Computed values

r2SCAN+rVV10 with HSE06 band edges predicts that Sr on Ag's site in YAgTe2 [P-421m] has a (+1/0) level relative to the valence band maximum of 1.43 eV and a (+1/0) level's depth below the conduction band minimum of 0.02 eV.

DD-RSH-CAM gives a native tin interstitial in TlI-type tin(II) sulfide (remark: further charges may be stable; By its imaginary polar vibration the perfect crystal would distort at 0 K, and these numbers are for the undistorted form) a (+2/+1) level relative to the valence band maximum of 0.42 eV, a (+2/+1) level's depth below the conduction band minimum of 0.00 eV, a (+1/0) level relative to the valence band maximum of 0.42 eV and a (+1/0) level's depth below the conduction band minimum of 0.00 eV.

r2SCAN with HSE06 band edges gives a native oxygen interstitial in scheelite-type hafnium germanate a (+2/+1) level relative to the valence band maximum of 0.66 eV, a (+2/+1) level's depth below the conduction band minimum of 5.56 eV, a (+1/0) level relative to the valence band maximum of 1.05 eV, a (+1/0) level's depth below the conduction band minimum of 5.16 eV, a (0/-2) level relative to the valence band maximum of 2.88 eV and a (0/-2) level's depth below the conduction band minimum of 3.34 eV.

HSE06 gives a native sulfur interstitial in copper thiocyanate (CuSCN) [P63mc] a (0/-1) level relative to the valence band maximum of 1.90 eV, a (0/-1) level's depth below the conduction band minimum of 1.30 eV, a (-1/-2) level relative to the valence band maximum of 2.54 eV and a (-1/-2) level's depth below the conduction band minimum of 0.66 eV.